[r²SCAN with HSE06 band edges] LaSi/SiGe(100): φ_Bn = 0.44 eV, φ_Bp = 0.60 eV
[r²SCAN+rVV10 with HSE06 band edges] Bi2O3(010) (bismite structure)–Cu(001) interface: φ_Bn = 1.20 eV
[r²SCAN+rVV10 with HSE06 band edges] SnSe2 monolayer/TaN(110) (remark: the sheet didn't stay whole; this method failed a lab check: a barrier's change between two contacts, against spectra): φ_Bn = 0.063 eV, φ_Bp = 1.372 eV
[r²SCAN+rVV10 with HSE06 band edges] orthorhombic GdAlO3(100) with a bcc Li(110) overlayer (remark: this method failed a lab check: a barrier's change between two metals on one substrate; 4f levels left out): φ_Bn = 2.03 eV, φ_Bp = 4.81 eV
[r²SCAN+rVV10 with HSE06 band edges] WO3(001) (monoclinic tungsten trioxide structure)–Pd(001) interface: φ_Bn = 0.34 eV
[r²SCAN with HSE06 band edges] Ru2Si/Si(100), with interfacial Sn (remark: this method failed its lab check): φ_Bn = 0.66 eV, φ_Bp = 0.46 eV
[r²SCAN with HSE06 band edges] AuAl2 on H-terminated diamond(110) (remark: this method failed its lab check): φ_Bn = 4.93 eV, φ_Bp = 0.37 eV
[r²SCAN+rVV10 with HSE06 band edges] C2/m CuAl(10-1) on Cmcm Ta3N5(001) (remark: this method failed a lab check: a barrier's change between two metals on one substrate): φ_Bn = 0.11 eV, φ_Bp = 2.13 eV
[r²SCAN+rVV10 with HSE06 band edges] tetragonal BPO4(100) with an AlB2-type YSi2(10-11) overlayer (remark: this method failed a lab check: a barrier's change between two metals on one substrate): φ_Bn = 1.54 eV, φ_Bp = 8.10 eV
[r²SCAN+rVV10 with HSE06 band edges] cubic CdS(100) with a tetragonal ZrSiSe(001) overlayer (remark: this method failed a lab check: a barrier's change between two metals on one substrate): φ_Bn = 1.32 eV, φ_Bp = 0.79 eV
[r²SCAN+rVV10 with HSE06 band edges] P-6m2 MoP(10-11) on P21/m V2O5(001) (remark: this method failed a lab check: a barrier's change between two metals on one substrate): φ_Bn = 0.32 eV, φ_Bp = 2.51 eV
[r²SCAN+rVV10 with HSE06 band edges] P63/mmc AuSn(10-10) on Amm2 BaTiO3(100) (remark: this method failed a lab check: a barrier's change between two metals on one substrate): φ_Bn = 0.20 eV, φ_Bp = 3.31 eV
[r²SCAN+rVV10 with HSE06 band edges] P63/mmc Lu(10-10) on Pnma MoO3(100) (remark: this method failed a lab check: a barrier's change between two metals on one substrate): φ_Bn = 0.24 eV, φ_Bp = 2.97 eV
[r²SCAN+rVV10 with HSE06 band edges] rhombohedral CuAlO2(01-12) with a bcc Cr(100) overlayer (remark: this method failed a lab check: a barrier's change between two metals on one substrate): φ_Bn = 0.99 eV, φ_Bp = 2.50 eV
[r²SCAN with HSE06 band edges] GdB6 on GaN(10-10) (remark: this method failed its lab check; 4f levels left out): φ_Bn = 0.71 eV, φ_Bp = 2.44 eV
[r²SCAN with hybrid band edges] Si0.9Be0.1O1.9/4H-SiC (remark: a learned potential made the glass; this method failed a lab check: barrier for electrons): conduction band offset (Si0.9Be0.1O1.9 minus 4H-SiC) = 2.907 eV